First-principles data

[PBE0-D3(BJ)] the gas-phase reaction [SbF3]2 → 2 SbF3 (remark: not checked against measurements; the dimer is a loose pair): enthalpy change of dissociation at 298 K = 40.4 kJ/mol, reaction entropy at 298 K and 1 bar = 146 J/(mol K)
[CCSD(T)//PBE0-D3(BJ)] gas-phase reaction [BF3]2 → 2 BF3 (remark: not checked against measurements; the dimer is a loose pair): enthalpy change of dissociation at 298 K = 4.6 kJ/mol
[ωB97M(2)//PBE0-D3(BJ)] gas-phase reaction [ZrCl4]2 → 2 ZrCl4 (remark: not checked against measurements): enthalpy change of dissociation at 298 K = 45.4 kJ/mol
[PBE0-D3(BJ)] gas-phase reaction [CaH2]2 → 2 CaH2 (remark: not checked against measurements): enthalpy change of dissociation at 298 K = 227.7 kJ/mol, reaction entropy at 298 K and 1 bar = 158 J/(mol K)
[PBE0-D3(BJ)] the gas-phase reaction [BMe2Cl]2 → 2 BMe2Cl (remark: not checked against measurements; the dimer is a loose pair): enthalpy change of dissociation at 298 K = 11.0 kJ/mol, reaction entropy at 298 K and 1 bar = 133 J/(mol K)
[ωB97M-V//PBE0-D3(BJ)] gas-phase reaction Al2Cl6 → 2 AlCl3 (remark: not checked against measurements): ΔH_d at 298 K (dissociation) = 129.2 kJ/mol
[optB88-vdW//PBE0-D3(BJ)] gas-phase reaction Ta2Cl10 → 2 TaCl5 (remark: not checked against measurements): ΔH_d at 298 K (dissociation) = 52.4 kJ/mol
[ωB97M(2)//PBE0-D3(BJ)] the gas-phase reaction B2H6 → 2 BH3 (remark: not checked against measurements): enthalpy change of dissociation at 298 K = 167.3 kJ/mol
[PBE0-D3(BJ)] the gas-phase reaction [ZnMe(OMe)]2 → 2 ZnMe(OMe) (remark: not checked against measurements): enthalpy change of dissociation at 298 K = 148.1 kJ/mol, reaction entropy at 298 K and 1 bar = 157 J/(mol K)
[PBE0-D3(BJ)] gas-phase reaction [LaEt3]2 → 2 LaEt3 (remark: not checked against measurements): enthalpy change of dissociation at 298 K = 182.9 kJ/mol, reaction entropy at 298 K and 1 bar = 190 J/(mol K)
[CCSD(T)//PBE0-D3(BJ)] gas-phase reaction [ZnHF]2 → 2 ZnHF (remark: not checked against measurements): enthalpy change of dissociation at 298 K = 137.4 kJ/mol
[ωB97M(2)//PBE0-D3(BJ)] the gas-phase reaction [BH2(NMe2)]2 → 2 BH2(NMe2) (remark: not checked against measurements): enthalpy change of dissociation at 298 K = 82.8 kJ/mol
[CCSD(T)//PBE0-D3(BJ)] gas-phase reaction [AlCl2(OiPr)]2 → 2 AlCl2(OiPr) (remark: not checked against measurements): enthalpy change of dissociation at 298 K = 308.2 kJ/mol
[PBE0-D3(BJ)] gas-phase reaction W2O2Cl8 → 2 WOCl4 (remark: not checked against measurements): ΔH_d at 298 K (dissociation) = 39.1 kJ/mol, reaction entropy at 298 K and 1 bar = 179 J/(mol K)
[ωB97M(2)//PBE0-D3(BJ)] gas-phase reaction [Mg(CF3)2]2 → 2 Mg(CF3)2 (remark: not checked against measurements; a species has a lower, rearranged form): enthalpy change of dissociation at 298 K = 191.7 kJ/mol
[ωB97M(2)//PBE0-D3(BJ)] gas-phase reaction [La(OMe)3]2 → 2 La(OMe)3 (remark: not checked against measurements): enthalpy change of dissociation at 298 K = 214.1 kJ/mol
[PBE0-D3(BJ)] gas-phase reaction [PbCl2]2 → 2 PbCl2 (remark: not checked against measurements): enthalpy change of dissociation at 298 K = 126.7 kJ/mol, reaction entropy at 298 K and 1 bar = 170 J/(mol K)
[ωB97M(2)//PBE0-D3(BJ)] gas-phase reaction [MoO2Cl2]2 → 2 MoO2Cl2 (remark: not checked against measurements; the dimer is a loose pair): enthalpy change of dissociation at 298 K = 24.6 kJ/mol
[ωB97M(2)//PBE0-D3(BJ)] the gas-phase reaction [V(NH2)4]2 → 2 V(NH2)4 (remark: not checked against measurements; a ground state's spin is unsure): enthalpy change of dissociation at 298 K = 92.8 kJ/mol
[PBE0-D3(BJ)] the gas-phase reaction [ZnMe(NMe2)]2 → 2 ZnMe(NMe2) (remark: not checked against measurements): enthalpy change of dissociation at 298 K = 122.2 kJ/mol, reaction entropy at 298 K and 1 bar = 173 J/(mol K)
[r2SCAN-D4//PBE0-D3(BJ)] gas-phase reaction [ZrEt4]2 → 2 ZrEt4 (remark: not checked against measurements): enthalpy change of dissociation at 298 K = 50.4 kJ/mol
[r2SCAN-D4//PBE0-D3(BJ)] the gas-phase reaction [Cu(Me-amd)]2 → 2 Cu(Me-amd), Me-amd: N,N'-dimethylacetamidinato (remark: not checked against measurements): enthalpy change of dissociation at 298 K = 461.8 kJ/mol
[ωB97M(2)//PBE0-D3(BJ)] the gas-phase reaction Rh2Cl6 → 2 RhCl3 (remark: not checked against measurements; a ground state's spin is unsure): ΔH_d at 298 K (dissociation) = 210.8 kJ/mol
[ωB97M(2)//PBE0-D3(BJ)] gas-phase reaction [V(SMe)4]2 → 2 V(SMe)4 (remark: not checked against measurements; a ground state's spin is unsure): enthalpy change of dissociation at 298 K = 141.4 kJ/mol